First-principles data

crystal & case & theory & remark & log10 of the uptake rate on Pt(111) over that on SiO2 (250 °C) \\
\hline
pair of bare Pt(111) and, as its reference, amorphous SiO$_{2}$ with 4.1 OH/nm² & initial uptake of MoCl5 after the inhibitor (dimethylamino)trimethylsilane (100 Pa; a layer with a one-molecule gap in each cell wherever it stays), P$_{prec}$ = 10 Pa & transition-state theory on optB88-vdW//r²SCAN+rVV10 (no better than guessing on published processes) & r2SCAN+rVV10 missed its lab check on sticking probabilities; first steps on ideal surfaces, not a film's selectivity; one patch of a glass that a learned potential made; the slab has a lower form; this approach missed its lab check on selectivity; uptake on Pt(111) may be too high & 5.6 \\